Relaxed structures from a DFT study of Al at the Σ3 (112)[1-10] symmetric tilt grain boundary (coherent twin) in bcc W

They can include metastable forms and reference structures, such as a clean host or a free molecule. Learned potentials proposed many of the starting structures, and made any amorphous part.

A bicrystal and its third vector (AlW119), relaxed in r2SCAN:
120
Lattice="8.9633 0 0 4.4816 8.2333 -0.0112 0 -0.0355 26.0562" pbc="T T T"
W 4.484 0.483 -0.001
W 8.962 0.483 -0.001
W 4.482 3.23 -0.001
W 8.964 3.23 -0.001
W 4.48 5.971 0.001
W 8.966 5.971 0.001
W 2.241 2.286 1.375
W 6.723 2.286 1.372
W 6.723 5.03 1.373
W 11.205 5.032 1.369
W 6.723 7.775 1.371
W 11.205 7.777 1.375
W 4.481 1.38 2.635
W 8.965 1.38 2.635
W 4.483 4.124 2.633
W 8.963 4.124 2.633
W 4.482 6.868 2.632
W 8.964 6.868 2.632
W 2.241 0.446 3.937
W 6.723 0.45 3.934
W 2.241 3.195 3.933
W 6.723 3.193 3.935
W 6.723 5.937 3.934
W 11.205 5.935 3.937
W 4.48 2.283 5.222
W 8.966 2.283 5.222
W 4.484 5.029 5.221
W 8.962 5.029 5.221
W 4.482 7.771 5.222
W 8.964 7.771 5.222
W 2.241 1.373 6.515
W 6.723 1.371 6.521
W 2.241 4.109 6.529
W 6.723 4.114 6.521
W 6.723 6.861 6.521
W 11.205 6.859 6.516
W 4.489 0.46 7.813
W 8.957 0.46 7.813
W 4.476 3.209 7.813
W 8.969 3.209 7.813
W 4.479 5.946 7.813
W 8.967 5.946 7.813
W 2.241 2.265 9.138
W 6.723 2.297 9.101
W 6.723 5.029 9.103
W 11.205 5.053 9.105
W 6.723 7.77 9.083
W 11.205 7.771 9.103
W 4.503 1.368 10.389
W 8.943 1.368 10.389
W 4.481 4.106 10.396
W 8.965 4.106 10.396
W 4.515 6.862 10.417
W 8.931 6.862 10.417
Al 2.241 0.48 11.639
W 6.723 0.452 11.646
W 2.241 3.246 11.663
W 6.723 3.215 11.666
W 6.723 5.913 11.666
W 11.205 5.947 11.662
W 4.46 2.211 13.007
W 8.986 2.211 13.007
W 4.48 4.965 13.043
W 8.966 4.965 13.043
W 4.472 7.701 13.04
W 8.974 7.701 13.04
W 2.241 0.373 14.35
W 6.723 0.377 14.384
W 2.241 3.131 14.397
W 6.723 3.114 14.388
W 6.723 5.869 14.405
W 11.204 5.874 14.401
W 4.481 1.296 15.659
W 8.965 1.296 15.659
W 4.483 4.038 15.659
W 8.963 4.038 15.659
W 4.482 6.784 15.657
W 8.964 6.784 15.657
W 2.241 2.22 16.944
W 6.723 2.219 16.945
W 6.723 7.713 16.939
W 6.723 4.966 16.956
W 11.204 4.969 16.958
W 11.204 7.715 16.952
W 4.482 0.394 18.24
W 8.964 0.394 18.24
W 4.481 3.138 18.241
W 8.964 3.138 18.241
W 4.483 5.883 18.241
W 8.963 5.883 18.241
W 2.241 1.302 19.537
W 6.723 1.304 19.535
W 2.241 4.046 19.537
W 6.723 4.046 19.537
W 6.723 6.792 19.538
W 11.205 6.794 19.539
W 4.481 2.215 20.836
W 8.965 2.215 20.836
W 4.482 4.96 20.838
W 8.964 4.96 20.838
W 4.482 7.704 20.836
W 8.964 7.704 20.836
W 2.241 0.382 22.123
W 6.723 0.383 22.124
W 2.241 3.126 22.124
W 6.723 3.127 22.123
W 6.723 5.871 22.12
W 11.205 5.87 22.122
W 4.482 1.314 23.423
W 8.964 1.314 23.423
W 4.483 4.058 23.423
W 8.962 4.058 23.423
W 4.482 6.803 23.422
W 8.964 6.803 23.422
W 2.241 2.225 24.685
W 6.723 2.223 24.684
W 6.723 4.969 24.685
W 11.205 4.967 24.683
W 6.723 7.712 24.683
W 11.205 7.711 24.684
